DFT results

## CaHf2O12SrTa4 (space group Pmmm)
r2SCANh results
theoretical direct gap Eg^dir: 0.48 eV
crystal density: 9.29 g/cm³
energy relative to competing phases: 37 meV/atom

## AlB3Mo2O9 (space group P-3)
r2SCAN+U results
crystal density: 4.66 g/cm³
energy relative to competing phases: 2 meV/atom

## As2MgSe6Zr (space group P-1)
r2SCAN+rVV10 results
net spin moment: 0.0 μB per atom

## PoTe3Tl2 (space group P-3m1)
r2SCAN+rVV10 results
formation energy from the elements: -0.2 eV atom⁻¹

## BiPa2S6 (space group P-3)
r2SCAN+rVV10 results
formation energy from the elements: -1.5 eV atom⁻¹

## In3Ge2 (space group P-3m1)
r²SCAN results
cell volume per atom: 26 A^3/atom

## Fe6TaZr2 (space group P-3m1)
GGA-PBEsol results
crystal density: 9.62 g/cm³
energy relative to competing phases: 26 meV/atom
DOS(EF): 1.05 per eV per atom

## (111)-oriented beta-Mg3Sb2 surface
r²SCAN results
ionization energy: 4.6 eV
expt.: Mg3Sb2 (P-3m1): ionisation energy = 3.8 eV (photoemission threshold)

## AsBa2N3 (space group Cmcm)
r²SCAN results
formation energy from the elements: -0.6 eV atom⁻¹

## BaNi2Cl6 (space group P-1)
r2SCAN+U results
crystal density: 3.32 g/cm³
energy relative to competing phases: 28 meV/atom

## AlGaMnS4 (space group P3m1)
r2SCAN+rVV10 results
G: 24 GPa
modulus of elasticity: 60 GPa

## NiSi2Sb (space group P3m1)
r2SCAN+rVV10 results
formation energy from the elements: -0.1 eV atom⁻¹

## BaI6KMgNa (space group Cc)
HSE06 with spin-orbit coupling results
HSE06 band-gap energy (SOC included): 4.24 eV
spin splitting at the top of the valence band with the HSE06 hybrid functional: 10 meV
coefficient of the k-linear term in the valence-band-edge spin splitting calculated with HSE06: 0.12 eV Å
relative weight of the Rashba component in the HSE06 valence-band-edge spin texture: 35 %
HSE06 VB-edge uniaxial spin fraction: 53 %
overall uniaxial spin fraction at the valence band maximum in HSE06: 53 %

## Ag2NbTaTe5 (space group P3m1)
r2SCAN+rVV10 results
formation energy from the elements: -0.2 eV atom⁻¹

## Ta2Ni4Ir3Se (space group Cmmm)
r2SCAN+rVV10 results
crystal density: 15.28 g/cm³
energy relative to competing phases: 379 meV/atom
atomisation energy per atom: 6.33 eV atom⁻¹
DOS(EF): 0.81 per eV per atom

## CdGe2MgP4 (space group P222_1)
HSE06 results
formation energy from the elements: -0.3 eV atom⁻¹